First-principles data

compound; space group; system; method; remark; D_SS [MHz]; magnitude of the zero-field splitting parameter E (spin-spin contribution only) [MHz]
C; Fd-3m; complex of magnesium at a substitutional site and oxygen at a substitutional site, net charge +1, electron spin 3/2, roughly Cs local symmetry; HSE06; "such values missed their lab check; the ground state is unsure; not corrected for spin contamination; D's sign means little"; -728; 229
c-In2O3; -; complex of substitutional gallium on the indium site and substitutional nitrogen on the oxygen site, charge state +3, S = 1, In site with 6 O neighbors at 2.19 Å on average, approximate C1 symmetry; PBEsol on HSE06 geometries; "such values missed their lab check; the ground state is unsure; not corrected for spin contamination"; 26505; 169